- O adatom on Rh(111) precovered with 9.9 O atoms per nm², 1.01 nm² cell: optB88-vdW//rev-vdW-DF2 (remark: the same calculation in rev-vdW-DF2 missed its lab check on clean surfaces) formation energy (reference species: H2O(g), H2(g)) 1.58 eV, shift in adsorption energy vs. the clean surface (positive if weaker) 1.42 eV
- bare NiAl(110) surface, Cl atom (bonded to Al, and to Al of the surface; one of 2 alike) of intact adsorbed AlMeCl2, coverage 1.08 per nm²: r2SCAN on r2SCAN+rVV10 geometries Bader effective charge of chlorine in the ground state -0.86 e, Bader charge on Cl in the core-hole state, including the charge of the hole -0.14 e, adsorbate's uptake of Bader electrons in response to core ionisation (overstates the charge transfer) 0.40
- β-trisilicon tetranitride, boron–carbon defect pair (B(Si)–C(N)), charge -1, spin 1/2, on the N site with 3 Si at a mean 1.73 Å, about Cs symmetry, nucleus: Si with 3 N at 1.74 to 1.76 Å and 1 C at 1.82 Å, 1.82 Å from the atom with the most spin, mean of 2 alike: HSE (remark: the isotropic part lacks core polarization) smallest-magnitude principal value of the ²⁹Si hyperfine tensor 38.8 MHz, ²⁹Si principal hyperfine coupling constant (intermediate in magnitude) 44.3 MHz, ²⁹Si HF tensor principal value A_ii (largest in magnitude) 45.8 MHz
- hydroxylated (-111)-oriented monoclinic ZrO2 surface with 4.5 × 10¹⁴ bridging OH/cm², band of the rock of CH3 bonded to Si (mixed with the antisymmetric Si-C stretch of CH3 bonded to Si; the 2nd highest in wavenumber of 3 such; 2 modes per cell) at the reacting site after the step O-H* + SiMe3(NMe2) → O-SiMe3* + HNMe2, 1.3 nm² cell: r2SCAN+rVV10 (remark: not checked against measurements; the product may have lower forms) out-of-plane IR intensity per cell 0.0 km/mol
- free-standing monolayer 2H-MoS2: r2SCAN+rVV10 (remark: such values missed their lab check) absolute valence band edge energy on the vacuum scale -6.16 eV
- t-ZrO2 (space group P42/nmc) with 6.25% Si on cation sites and 3.12% uncompensated V_O per O site, stress-free, one quasi-random Zr30Si2O62 cell: r2SCAN+rVV10 (remark: not checked against measurements) min(a_pc, b_pc, c_pc) 5.058 Å, b_pc (a_pc ≤ b_pc ≤ c_pc) 5.067 Å, longest pseudocubic axis 5.170 Å
- amorphous gallium-zinc oxide (1:2 Ga:Zn), O atom (neighbours Ga at 1.95 Å (which has 4 O), Zn at 1.99 Å (4 O), Zn at 2.14 Å (4 O), Zn at 2.15 Å (3 O); 2.77 Å from the defect) at an O vacancy holding one H (charge -1; as H on metal; the missing O was bonded to 2 Ga and 2 Zn; nearest metals Ga at 1.8 Å, Zn at 2.6 Å, Zn at 2.8 Å, Zn at 3.3 Å and Zn at 3.4 Å): HSE06 on r2SCAN geometries (remark: such values missed their lab check; a learned potential made the glass; metals trap two of the electrons, and in HSE06 such forms are almost never as stable as charge +1; includes a lasting rearrangement of the glass) C_Q(¹⁷O) -3.04 MHz, asymmetry parameter of the nuclear quadrupole interaction 0.77
- a shorted capacitor of tetragonal (P4mm) PbTiO3 (001) between Rh-ended RhAl(001) electrodes, 17 cation planes thick, ending in PbO, CsCl-type RhAl strained to fit the film, abrupt single-domain model, planes counted from the interface that the polarization points away from: r2SCAN+rVV10 (remark: not checked against measurements; the electrode is strained by up to 7.8%) DOS at the Fermi level in cation layer 1 0.15 per eV per cation, DOS at the Fermi level in cation layer 2 0.050 per eV per cation, DOS at the Fermi level in cation layer 3 0.0062 per eV per cation, DOS at the Fermi level in cation layer 4 0.0021 per eV per cation, DOS at the Fermi level in cation layer 5 0.00019 per eV per cation, DOS at the Fermi level in cation layer 6 8.7e-05 per eV per cation
- amorphous SiO2 with 4.1×10¹⁴ OH/cm², reaction O-H* + Ru(EtCp)2 → O-Ru(EtCp)* + EtCpH (Ru(EtCp)2 = bis(ethylcyclopentadienyl)ruthenium) at a full inhibitor layer of methanesulfonic acid (bound by MeSO3H + OH* → CH3SO3* + H2O; 3.4 per nm²), less one molecule per cell,, 1.45 nm² cell: ωB97M-V//r2SCAN+rVV10 (remark: not checked against measurements; from a constrained structure, not a true saddle; one patch of a glass that a learned potential made; the slab has a lower form) energy of the transition state with respect to the separated reactants 2.21 eV, activation energy from the adsorbed state 3.18 eV
- Ta2AlC MAX phase in P63/mmc, (0001) top surface, current along [11-20], single crystal with fully diffuse surfaces: r2SCAN + a Boltzmann size-effect model (remark: not checked against measurements; its bulk resistivity comes from a calculation that missed its lab check) 295 K resistivity of a 5 nm-thick film 13.9 micro-ohm cm, 295 K resistivity of a 10 nm-thick film 11.8 micro-ohm cm, 295 K resistivity of a 20 nm-thick film 10.7 micro-ohm cm
- monoclinic HfO2 in P21/c, interstitial H next to interstitial H, net spin 1 μB at charge +1 and 0 μB at charge 0, in a metastable form at charge +1: r²SCAN (remark: one charge is never the lowest (negative U); this method missed its lab check) transition level ε(1+/0) measured from the VBM 0.71 eV, transition level ε(1+/0) measured down from the CBM 3.87 eV
- the reaction HN(CH3)2* → N(CH3)2* + H* on Si-terminated tetragonal MoSi2(112): harmonic transition-state theory on rev-vdW-DF2 (remark: this method missed its lab check on barriers) log10 k_fwd (s⁻¹) at 200 °C 4.5, log10 k_fwd (s⁻¹) at 300 °C 6.0, log10 k_fwd (s⁻¹) at 400 °C 7.1, log10 of the reverse rate constant in s⁻¹ at 300 °C, per site at unit coverages 0.9, log10 of the reaction probability per incident gas molecule at 300 °C -0.1